Simulation summary

GaN (gallium nitride), Nb at the Ga position, charge +1, spin 1/2, about C1 symmetry, nucleus: Ga with 4 N at 1.93 to 1.97 Å, 3.18 Å from the atom with the most spin / HSE / ⁶⁹Ga quadrupolar coupling constant CQ: 13.4 MHz / EFG asymmetry parameter η: 0.75 / spin density integrated over the atom's Voronoi cell: 0.009 electrons / s-orbital spin population in the atom's PAW sphere: 0.005 electrons / local p-channel spin population (PAW-sphere projection): 0.005 electrons / d-projected spin magnetization within the atom's PAW sphere: 0.001 electrons
wurtzite beryllium oxide (P63mc), Nb at the Be position / DD-RSH-CAM / distance between Nb and its nearest neighbor O in the +3 charge state: 1.82 Å / Nb off-site displacement, q = +3: 0.20 Å / distance between Nb and its nearest neighbor O in the +2 charge state: 1.84 Å / Nb off-site displacement, q = +2: 0.26 Å / distance between Nb and its nearest neighbor O in the +1 charge state: 1.95 Å / Nb off-site displacement, q = +1: 0.22 Å
gaseous SiMe3(hfac), name: (hexafluoroacetylacetonato)trimethylsilane / G0W0@ωB97X-D3(BJ)//ωB97X-D3(BJ) / ionization energy of occupied level 1, counted from the highest, degenerate levels grouped: 10.4 eV / ionization energy of occupied level 2, counted from the highest, degenerate levels grouped: 10.8 eV / ionization energy of occupied level 3, counted from the highest, degenerate levels grouped: 11.1 eV / ionization energy of occupied level 4, counted from the highest, degenerate levels grouped: 11.5 eV / ionization energy of occupied level 5, counted from the highest, degenerate levels grouped: 12.7 eV / ionization energy of occupied level 6, counted from the highest, degenerate levels grouped: 14.0 eV
otherwise H-covered Si(110), reaction SiH4(g) → SiH3* + H* (dissociative adsorption) at two top atoms that face each other across a trough (bare Si and bare Si), 1.25 nm² cell / transition-state theory on rev-vdW-DF2//r2SCAN+rVV10 (remark: r2SCAN+rVV10 missed its lab check on barriers; a barrierless path may exist) / log10 of the reaction rate per free site in s⁻¹ from the gas at 1 Torr and 400 °C: 4.4 / log10 of the reaction rate per free site in s⁻¹ from the gas at 1 Torr and 600 °C: 4.3 / log10 of the reaction rate per free site in s⁻¹ from the gas at 1 Torr and 800 °C: 4.3 / log10 of the reaction rate per free site in s⁻¹ from the gas at 1 Torr and 1000 °C: 4.3
GaAs (gallium arsenide) (F-43m), Li in an interstitial site at the As core of the perfect 60° dislocation, Burgers vector 1/2⟨110⟩, line along ⟨110⟩, glide plane (111), core structure: glide set, with a 5/7 ring and a single period, one defect per 16.0 Å of line / HSE06 on r2SCAN geometries (remark: the same calculation in r2SCAN missed its lab check in Si; includes the potential of a charged line, which depends on the cell) / defect–dislocation binding energy at EF = EV + 0.17 eV, positive for attraction: 0.65 eV / defect–dislocation binding energy at EF = EV + 1.08 eV, positive for attraction: 0.65 eV
bixbyite indium oxide, Se at the O position, charge +1, spin 1/2, about C1 symmetry, nucleus: In with 6 O at 2.11 to 2.27 Å, 4.48 Å from the atom with the most spin / PBEsol on HSE06 geometries (remark: this charge is never the stable one) / indium-115 quadrupole coupling constant eQV_zz/h: 133 MHz / spin density integrated over the atom's Voronoi cell: 0.008 electrons
the aqueous oxidation of the Ge-Si bond of Ge(OH)2F-SiH3 (a cluster model of SiGe) by HO2⁻, 3 further explicit waters, etchant at 1 mol/L, multistep oxidation / ωB97M-V/SMD//B3LYP-D4 (remark: this method missed its lab check; no saddle was found, so a constrained structure stands in for it) / electronic energy of the first transition state (Ge-O bond formation) relative to the separated reactants: -51.7 kJ mol⁻¹
the reactant complex of the gas-phase abstraction RhH(PF3)4 + OH → Rh(PF3)4 + H2O, doublet / PW6B95-D3(BJ)//ωB97X-D3(BJ) (remark: not checked against measurements) / ΔH_298 with respect to the isolated reactants: -6.6 kJ mol⁻¹
the first intermediate in the aqueous cleavage of the Si-Si bond of SiHF-Si on an edge of a ten-atom cage cut from silicon and capped with H, as on a (100) face (a cluster model of silicon) by water (helped by NH3), 3 further explicit waters, etchant at 1 mol/L, associative path; at this point: adduct / B3LYP-D4/C-PCM / Si–Si(leaving group) distance: 2.484 Å / Si–O distance to the incoming group: 1.696 Å / angle between the newly formed bond and the leaving-group bond: 89 degrees
fivefold-coordinated site on GaF3(01-12), reaction Ga(NH2)3* → Ga vacancy + Ga(NH2)3(g) at a top Ga atom (originally bonded to 5 F), 2.01 nm² cell / RPBE//r2SCAN+rVV10 (remark: not checked against measurements) / etch product desorption energy: 3.22 eV
β-silicon nitride, Cd at the Si position, charge 0, spin 1, about Cs symmetry, nucleus: N with 2 Si at 1.71 Å and 1 Cd at 2.13 Å, 3.22 Å from the atom with the most spin / r2SCAN on HSE06 geometries (remark: in a test radical the isotropic part was over 25% off the all-electron value) / ¹⁴N isotropic hyperfine coupling constant: 16.5 MHz / ¹⁴N anisotropic hyperfine constant b (A∥ = a + 2b): 13.5 MHz
ferroelectric orthorhombic hafnium oxide, C at the O position, on the O site with 4 Hf neighbours at a mean 2.18 Å, net spin 0 μB at charge +6 and 1 μB at charge +5, in a metastable form at charge +6 / DD-r2SCAN (remark: it has rearranged away from the named sites; one charge is never the lowest (negative U); an unsure charge correction; a lower structure may be missing) / ΔQ (+6/+5): 3.19 amu^½ Å / largest atomic displacement between the +6 and +5 charge states: 0.28 Å